Calculated properties

PBE+D3(BJ) predicts that a Sn-for-Ga substitution (site 1 of 4) in Ga<sub>4</sub>TeSe<sub>2</sub>S [#156] (25% Sn doping) (remark: doubtful) has a relative variation of the volume per atom of 0.988 %.

PBE gives In substituting for Sn in PbSnSeTe [R3m] (1 in 7) (remark: doubtful: the cells may differ in a second way, such as a distortion that only some of them made, so their differences needn't come from the stated change) a relative variation of the volume per atom of -2.200 %.